Simulation summary

## PtRh₂NiSc₄ (#166)
r2SCAN meta-GGA results
states at the Fermi level: 0.47 per eV per atom

## RbIn2TiI6 (P1)
r²SCAN+U+rVV10 results
sizes of spin moments (with spin-orbit coupling, Ti): 0.99 μB
net spin moment (with spin-orbit coupling): 1.01 μB per formula unit

## Na3Pb2NpSe6 (C2/m)
r²SCAN+rVV10 results
magnetisation: 0.089 T
spin polarisation at Fermi level: -15 %

## CoCaB₁₄ (#74)
r2SCAN meta-GGA results
nearest neighbours (B–B): 1.75 Å
nearest neighbours (Co–B): 2.10 Å
nearest neighbours (Ca–B): 2.50 Å

## La2Pd4ZnAl3 (P-4m2)
r2SCAN meta-GGA results
volume: 19.7 Å³ per atom

## Cu₂Pt₅Pd₄ (#12)
r2SCAN meta-GGA results
unscreened plasma energy of free electrons: 3.72 eV
least unscreened plasma energy over polarisations: 3.38 eV
plasmonic quality −ε1/ε2 at 633 nm: 0.93
sunlight absorbed by an opaque piece: 24 %
daylight through a 10 nm film: 20 %
width of hyperbolic range: 0.00 eV

## Pa₂Br₅ (#11)
r²SCAN+rVV10 shifted to the HSE06 gap results
refractive index at long wavelengths: 2.92
electronic permittivity: 8.54
refractive index at 589 nm: 2.43
birefringence at long wavelengths: 0.990
birefringence at 589 nm: 1.537
onset of direct absorption at 1 per μm: 1.21 eV

## Ca3RhN3 (Cmcm)
r2SCAN meta-GGA results
interband ε2 (0.5 eV): 3.8
interband ε2 (0.75 eV): 2.9
interband ε2 (1 eV): 2.1
interband ε2 (1.25 eV): 2.6
interband ε2 (1.5 eV): 2.9
interband ε2 (2 eV): 4.3